Calculated properties

We ran r²SCAN on Y2C2S [C2/c] and found that its formation energy is -1.18 eV per atom.
We ran r²SCAN on Ba4BiO6 [R-3c] and found that its formation energy is -2.39 eV per atom.
When BaSr₃Zr₄O₁₂ [I4mm, tetragonal] is calculated with r²SCAN+rVV10, the formation energy is -3.63 eV per atom.
When BeCdSi₂P₄ [I4̄, tetragonal] is calculated with r²SCAN, the formation energy is -0.32 eV per atom.
When tetragonal copper chromite [I4₁/amd, tetragonal] is calculated with r²SCAN, the formation energy is -1.97 eV per atom. Experimentally, CuCr2O4 (I41/amd) has a formation enthalpy of -1293 kJ/mol (298 K).
We ran HSE06 on HfGa8C7 [R-3m] and found that its formation energy is 0.29 eV per atom.
When Na₄AlHfSi₂O₈(PO₄) [Cc, monoclinic] is calculated with PBE0, the formation energy is -2.73 eV per atom.
When LaGa₂Al₂ [I4/mmm, tetragonal] is calculated with r²SCAN, the formation energy is -0.55 eV per atom.
When K₂MoF₅ [Pnma, orthorhombic] is calculated with r²SCAN+U, the formation energy is -2.97 eV per atom.
We ran r²SCAN on Fe₂CoSn [F4̄3m, cubic] and found that its formation energy is 0.08 eV per atom.
When ZrRh₃B [Pm3̄m, cubic] is calculated with r²SCAN, the formation energy is -0.80 eV per atom.
We ran r²SCAN on HfZr4N5 [R-3m] and found that its formation energy is -1.82 eV per atom.